Calculated properties

Calculations on BaVO3 in P1 with r2SCAN+U yield a highest mode slope of -0.2 cm-1/GPa, a highest mode Gruneisen parameter of -0.04, a least Gruneisen parameter of modes from 50 cm-1 of -0.37 and a bulk modulus of 121 GPa. With DFT (r2SCAN), we obtain for N2 Sc1 Ti2 in Immm, orthorhombic a highest mode slope of 4.3 cm-1/GPa, a highest mode Gruneisen parameter of 1.36, a least Gruneisen parameter of modes from 50 cm-1 of 0.43 and a bulk modulus of 178 GPa.